{"formula": "Mn substituting for Ni at the coincidence interface of Si-terminated NiSi2(111) with O-terminated α-quartz SiO2(0001)", "case": "substitution at the most compressed Ni site, coverage one solute per 0.88 nm², 7 and 4 surface cells matched, relative rotation 19.1°, SiO2 strained 2.4% and 2.4%", "xc": "r²SCAN", "remark": "not checked against measurements; an idealized interface, with no sites tried inside the SiO2; the partner has distorted", "solute segregation energy, referenced to a substitutional site in bulk NiSi2 (negative values favour segregation) [eV]": 1.23}
{"formula": "Si(001)-(2×1):H surface", "case": "band of the wag of BH2 bonded to two Ge (one mode per cell) at the reacting site after the step BH3(g) + H* → BH2* + H2(g) (at a surface Ge atom next to Ge), supercell cross-section 2.4 nm²", "xc": "r2SCAN+rVV10", "remark": "not checked against measurements; the product may have lower forms", "I_IR per cell (E ⊥ surface) [km/mol]": 2.8}
{"formula": "amorphous In-Ga-Zn oxide (In:Ga:Zn = 4:2:3)", "case": "O atom (bonded to 3 In and 1 Ga; 3.36 Å from the defect) at an O vacancy holding one H (charge -1; as H on metal; the missing O was bonded to 2 In and 2 Zn; nearest metals In at 1.7 Å, In at 2.1 Å, Zn at 2.3 Å, Zn at 2.3 Å and In at 3.2 Å)", "xc": "HSE06 on r2SCAN geometries", "remark": "such values missed their lab check; a learned potential made the glass; metals trap two of the electrons, and in HSE06 such forms are almost never as stable as charge +1", "nuclear quadrupole coupling constant C_Q of ¹⁷O [MHz]": 2.30}
{"formula": "activated complex through which SiF4 and SiH(CH3)3 exchange ligands in the gas phase to form SiHF3 and SiF(CH3)3", "case": "on the S = 0 spin surface", "xc": "ωB97X-D3(BJ)", "abs(ν_imag) [cm-1]": 217, "Si-Si bond length, additional bond between the reaction partners [Å]": 2.84, "silicon–silicon Mayer bond order for the additional bond joining the two reactants": 0.19, "net charge of the first reactant fragment from Hirshfeld population analysis [e]": -0.24}